With r²SCAN, we obtain for Ga4PdIr3Sr2 (space group No. 115) an average atomic basin volume of strontium from Bader analysis of 17.4 Å³, an average atomic basin volume of iridium from Bader analysis of 26.0 Å³, an average atomic basin volume of palladium from Bader analysis of 20.2 Å³ and an average atomic basin volume of gallium from Bader analysis of 14.6 Å³.
With r²SCAN, we obtain for Sn2Ir (space group No. 64) an absorptive part ε_2 of the interband dielectric function averaged from 800 to 2500 nm of 27.
Calculations on Zn9IrRh2 (space group No. 2) with r²SCAN yield a hyperbolic bandwidth of 0.00 eV and an absorptive part ε_2 of the interband dielectric function averaged from 800 to 2500 nm of 39.
Calculations on the 121Sb nuclear gamma resonance (NGR) spectrum of La6Sb3AsSe2 (space group No. 12) with r²SCAN+rVV10 yield a ⟨δ⟩ relative to InSb of 1.14 mm/s.
Calculations on Fe17O18 (space group P-1) with r²SCAN+U yield an E_form of -1.45 eV atom⁻¹.
With r²SCAN, we obtain for Lu2BaO4 (space group No. 63) a bulk modulus of 133 GPa.
Calculations on C28H28CdCl2N8 (space group No. 2) with r²SCAN+rVV10 yield a C11 of 29.7 GPa, a C12 of 12.3 GPa, a C13 of 16.7 GPa, a C22 of 21.1 GPa, a C23 of 11.4 GPa and a C33 of 25.9 GPa.
With r²SCAN, we obtain for Zn3Ag2Zr (space group No. 123) a hyperbolic bandwidth of 0.00 eV and an absorptive part ε_2 of the interband dielectric function averaged from 800 to 2500 nm of 48.
Calculations on Al3CuPd2Y3 (space group No. 189) with r²SCAN (remark: metallic, and in good metals electrons carry most of the heat) yield a K/μ of 2.22, a longitudinal wave speed c_L of 5.14 km/s, a transverse elastic wave velocity v_t of 2.73 km/s, a mean sound velocity v_m of 3.05 km/s, a characteristic Debye temperature Θ of 337 K and a κ_ph,min of 0.81 W/m·K.
With r²SCAN, we obtain for Pd2LaSbP (space group No. 129) a C11 of 161 GPa, a C12 of 92.2 GPa, a C13 of 83.1 GPa, a C33 of 176 GPa, a C44 of 34.2 GPa and a C66 of 36.7 GPa.
Calculations on AuHgI3 (space group No. 2) with r²SCAN+rVV10 yield a volume of 36.8 Å3/atom.
With r²SCAN+U, we obtain for Cr2MnRbO8 (space group No. 2) a n(Rb 4p) per atom summed over filled states of 6.0, a band center ε_4p − E_VBM of occupied Rb states of -8.72 eV, a n(Mn 3d) per atom summed over filled states of 4.8, a band center ε_3d − E_VBM of occupied Mn states of -3.63 eV, a n(Cr 3d) per atom summed over filled states of 3.9 and a band center ε_3d − E_VBM of occupied Cr states of -4.37 eV.